Calculated properties

Compound	Symmetry	System	Functional	Electron effective mass [m_e]
HfMg4N8Si2Sn	P1	on the lattice of Mg4SnGeSi2N8	DFT-PBE	0.35